DFT results

With transition-state theory on r2SCAN+rVV10, we obtain for the reaction [C4H9S]* + MoCl5 → Cl* + [C4H9S]MoCl4 at a full inhibitor layer of butanethiol (bound by BuSH + OH* → C4H9S* + H2O; 3.0 per nm²), less one molecule per cell, on hydroxylated ZrO2(-111) in the monoclinic phase, with 4.5 bridging OH/nm² (1.33 nm² slab cell, gas phase at 10 Pa) (remark: not checked against measurements; in the adsorbed product the ligand only bridges to the surface; with estimated vibrations) an E_a,des of the gaseous product at 400 °C (Arrhenius) of 1.71 eV, a log10 of the pre-exponential of the product desorption step in s⁻¹ at 400 °C of 19.6 and a log10 of the desorption rate constant of the gaseous product in s⁻¹ at 400 °C of 6.8.

Calculations on a Ga atom (neighbours O at 1.82, 1.82 and 1.83 Å; H at 1.63 Å; nearest metal Zn at 2.66 Å; 1.63 Å from the defect) at interstitial H (charge -1; as H on metal; nearest metals Ga at 1.6 Å, Zn at 1.7 Å, In at 3.3 Å, Ga at 3.4 Å and In at 3.4 Å) in low-density a-InGaZnO4 (ρ = 5.24 g/cm³) with r2SCAN ΔSCF (remark: not checked against measurements; a learned potential made the glass; usually not the lowest form at this charge; without the cell's charged background, about 0.2 eV higher per unit of positive charge) yield a core-electron binding energy shift ΔCEBE of Ga 2p from the Ga mean in the defect-free film of -0.04 eV.

Calculations on an F atom (bonded to Hf; F-Hf 1.96 Å) of intact adsorbed HfF4 on Si(100)-(2×1):Cl with Cl–Si–Si–Cl dimers (coverage 0.85 × 10¹⁴ cm⁻²) with PBEsol ΔSCF on r2SCAN+rVV10 geometries (remark: its lab check passed, but had no case like this; at best metastable, as a reacted form is lower) yield a F 1s BE (vs. E_vac of the adsorbate-free surface, one-point calibration to experiment) of 690.01 eV.

With harmonic transition-state theory on rev-vdW-DF2, we obtain for the reaction N2H4* + Br* → NH2NH* + HBr* on Mo(110) precovered with 5.3 Br per nm² (1.12 nm² cell) (remark: this method missed its lab check on clean surfaces' barriers; the layer rearranges into a higher form than its reference, and a lower one may exist; a lower minimum lies just before the saddle) a log10 of the forward rate constant in site⁻¹ s⁻¹ at 200 °C and unit coverages of -3.8, a log10 of the forward rate constant in site⁻¹ s⁻¹ at 300 °C and unit coverages of -0.8 and a log10 of the forward rate constant in site⁻¹ s⁻¹ at 400 °C and unit coverages of 1.3.

Calculations on the gas-phase dissociative ionization e⁻ + WCl4Br → WCl4 + Br⁺ + 2 e⁻ with PBE0-D3(BJ)//ωB97X-D3(BJ) (remark: not checked against measurements) yield a thermochemical threshold E_th(0 K) of 13.93 eV.

Calculations on hexagonal Al5W (space group P6322, hexagonal) (crystal structure from r2SCAN) with r2SCAN + Boltzmann transport with a constant mean free path (remark: this method missed its lab check) yield an initial slope dρ_H/dB of the ordinary Hall resistivity for B ∥ a at 295 K (negative if electron-like) of -5.45 ×10⁻¹⁰ m³/C, a low-field ordinary Hall coefficient R_H at 295 K for B ∥ c of -0.083 ×10⁻¹⁰ m³/C and a directionally averaged low-field Hall coefficient R_0 at T = 295 K of -3.66 ×10⁻¹⁰ m³/C.

With RPBE, we obtain for diffusion of the Sc self-interstitial along the Σ5 (310)[001] symmetric tilt grain boundary in L12 Al3Sc (remark: not checked against measurements; the defect's lowest form includes an antisite, and might come apart; a path might leave an antisite behind) a migration barrier along [001] of 1.86 eV, a migration barrier along [1-30] of 2.88 eV, a migration barrier along the easiest direction, referenced to bulk of 1.07 eV and a migration barrier in the easiest direction minus the bulk's, plus the segregation energy of -2.03 eV.

Calculations on a surface O atom (bonded to H, and to F of the adsorbate; donating an H bond to O; 1.6 Å above the adsorbate-free surface's top heavy atom) beside reacted F2 (split into FHO (with OH from the slab, with no bond to the surface) and F (on Si)) on OH-terminated α-quartz SiO2(0001) with 9.7 OH nm⁻² as geminal silanols (coverage 0.70 × 10¹⁴ cm⁻²) with r2SCAN ΔSCF on r2SCAN+rVV10 geometries (remark: its lab check passed, but had no case like this; other products may be lower) yield an initial-state contribution to the substrate-referenced oxygen 1s binding-energy shift of 2.19 eV.

Calculations on the gas-phase reaction AgMe → Ag + Me with a collision-limit estimate on ωB97M-V//PBE0-D3(BJ) (remark: not checked against measurements; may be wrong, to judge by measurements) yield a common logarithm of an upper bound on the high-pressure-limit rate constant in s⁻¹ at 200 °C of -4.6, a common logarithm of an upper bound on the high-pressure-limit rate constant in s⁻¹ at 300 °C of -1.0 and a common logarithm of an upper bound on the high-pressure-limit rate constant in s⁻¹ at 400 °C of 1.5.

With transition-state theory on r2SCAN+rVV10, we obtain for the reaction C2H5O* → C2H4O + H* at a full inhibitor layer of ethanol (bound by EtOH → C2H5O* + ½ H2; 5.7 per nm²) on clean (0001) facet of Ru (A = 1.57 nm² per cell) (remark: this method missed its lab check on layers' densities and losses) an Arrhenius activation energy of the forward reaction at 250 °C of 0.49 eV, a logarithmic forward prefactor log10(ν_f/s⁻¹) at 250 °C of 13.0, a log10(k_f/s⁻¹) at 250 °C of 8.3, a log10 of the reverse rate constant in s⁻¹ at 250 °C of 7.2, an E_a,des of the gaseous product at 250 °C (Arrhenius) of 1.27 eV and a log10 of the pre-exponential of the product desorption step in s⁻¹ at 250 °C of 18.4.

Calculations on Ge migration by the vacancy mechanism in MoSi2 (space group I4/mmm) (on Si's site, paired with a vacancy of Si) with PBEsol on r2SCAN geometries (remark: not checked against measurements; activation energies built on it missed their lab check) yield an in-plane migration barrier, (001) plane of 0.72 eV, an upper bound on the migration barrier for three-dimensional diffusion of 1.39 eV and an E_saddle,max (solute hops) − E_min (solute–vacancy pair) of 0.47 eV.

Calculations on Ti on Ag's site in Ag (space group Fm-3m) with r2SCAN (remark: it's magnetic in only some functionals) yield a ΔV_rel, 216-site supercell of 0.7 Å^3, a nearest defect atom–Ag distance of 2.90 Å, a QTAIM charge of the Ti defect atom of 1.30 e and a μ_Ti of the defect atom (local, > 0 if aligned with the cell moment) of 1.43 μB.

Calculations on interstitial F in amorphous In-Zn oxide (In:Zn = 1:1) (charge -1, as a fluoride ion, with F bonded to In at 2.14 Å, In at 2.29 Å) with r2SCAN (remark: a learned potential made the glass) yield a harmonic wavenumber of the highest localised defect vibration (host immobilised) of 352 1/cm and a net atomic charge of that F from Bader analysis of -0.80 e.

With ωB97M-V//ωB97X-D3(BJ), we obtain for the gas-phase dissociation MoCl3(NMe2)⁻ → MoCl3 + NMe2⁻ (remark: not checked against measurements) a ΔE_diss(0 K) of 4.57 eV.

With r2SCAN on HSE06 geometries, we obtain for interstitial H (H_i) in orthorhombic Si2N2O (space group Cmc21, orthorhombic) (charge 0, spin 1/2, about Cs symmetry, nucleus: O with 2 Si at 1.62 Å, 2.34 Å from the atom with the most spin) (remark: this charge is never the stable one) an oxygen-17 quadrupole coupling constant (QCC) of -5.16 MHz and an atomic spin population (Voronoi partitioning) of 0.033 electrons.

Calculations on F atom loss from gaseous AlF3(CO) to form AlF2(CO) with PBE0-D3(BJ)//ωB97X-D3(BJ) (remark: not checked against measurements) yield a bond dissociation energy (BDE) at 0 K of 6.48 eV.